Calculated properties

| compound | system | theory | remark | calculated change in the band gap on doping (between the host-like band edges) [eV] |
|---|---|---|---|---|
| 4H-SiC (P63mc) at a substitutional Te doping level of 7.6×10²⁰/cm³ (1.56% of Si lattice sites) | uncharged dopants in a regular array, each on a hexagonal site next to 4 carbon atoms, r2SCAN lattice as before doping, 3m symmetry at the dopant, SOC ignored | LAK on r²SCAN geometries | not checked against measurements; another form is close in energy, and other methods may prefer it; other states lie between the host-like edges | 0.006 |
| Si (Fd-3m) doped with 1.85 at.% substitutional Te (9.2×10²⁰ cm⁻³) | neutral dopants on a regular lattice, r2SCAN cell of the dopant-free crystal, SOC off | DFT (r2SCAN) | the same calculation in HSE06 missed its lab check | -0.058 |
| InGaZnO$_{4}$ in the R3m structure with 11.1% Hf occupancy of the In positions (dopant density 1.4×10²¹ cm⁻³) | crystalline, Ga and Zn in distinct layers, ordered neutral dopants, lattice constants fixed at pristine r2SCAN values, dopant site symmetry m, SOC neglected | LAK on r²SCAN geometries | the same calculation in HSE06 missed its lab check; another form is close in energy, and other methods may prefer it | 0.042 |
| heavily silicon-doped GaAs (F-43m, 1.4×10²¹ dopant atoms/cm³ on 6.25% of the gallium sites) | neutral dopants on a regular lattice, r2SCAN cell of the dopant-free crystal, SOC off | HSE06 on r²SCAN geometries | this method missed its lab check | -0.085 |
| Lu-doped ZnO (P63mc, 6.25% of Zn sites substituted, 2.6×10²¹ cm⁻³) | neutral dopants on a regular lattice, r2SCAN cell of the dopant-free crystal, SOC off | LAK on r²SCAN geometries | the same calculation in HSE06 missed its lab check | 0.002 |
| Si$_{3}$Ge (P-4m2) with a substitutional In concentration of 7.5×10²⁰/cm³ (6.25% of Ge lattice sites) | long-range-ordered alloy, regularly spaced neutral dopants, constrained to the pristine r2SCAN cell, no SO coupling | HSE06 on r²SCAN geometries | this method missed its lab check | -0.142 |
| InGaZnO$_{4}$ in the R3m structure with 11.1% Si occupancy of the In positions (dopant density 1.4×10²¹ cm⁻³) | layered Ga/Zn ordering, periodically repeated neutral impurities, r2SCAN lattice of the pure host crystal, spin-orbit coupling not included | DFT (r2SCAN) | the same calculation in HSE06 missed its lab check | -0.136 |
| 4H-SiC (P63mc) at a substitutional Sb doping level of 7.6×10²⁰/cm³ (1.56% of Si lattice sites) | uncharged dopants in a regular array, each on a hexagonal site next to 4 carbon atoms, r2SCAN lattice as before doping, 3m symmetry at the dopant, SOC ignored | LAK on r²SCAN geometries | the same calculation in HSE06 missed its lab check; another form is close in energy, and other methods may prefer it | -0.046 |
| monoclinic β-Ga$_{2}$O$_{3}$ (C2/m) with 2.78% of the O atoms replaced by F (1.6×10²¹ cm⁻³) | r2SCAN cell dimensions of the dopant-free crystal, periodic neutral dopants, site 3-fold coordinated by Ga (1 of these tetrahedral), local point group m, spin-orbit effects excluded | LAK on r²SCAN geometries | the same calculation in HSE06 missed its lab check; another form is close in energy, and other methods may prefer it | -0.092 |
| P-4m2 phase of Si$_{3}$Ge in which tin substitutes for 12.5% of the germanium atoms (1.5×10²¹ dopants per cm³) | long-range-ordered alloy, regularly spaced neutral dopants, constrained to the pristine r2SCAN cell, no SO coupling | LAK on r²SCAN geometries | the same calculation in HSE06 missed its lab check | -0.075 |
| InGaZnO4 (R3m) with Sn on 11.1% of the Ga sites (1.4×10²¹ cm⁻³) | crystal with Ga and Zn in separate layers, periodic array of neutral dopants, at the undoped r2SCAN lattice, no spin-orbit coupling | HSE06 on r²SCAN geometries | this method missed its lab check | -0.288 |
| SiGe (F-43m) with Tl replacing 3.12% of the Ge atoms (7.3×10²⁰ cm⁻³) | long-range-ordered alloy, regularly spaced neutral dopants, constrained to the pristine r2SCAN cell, no SO coupling | TASK on r²SCAN geometries | the same calculation in HSE06 missed its lab check | -0.152 |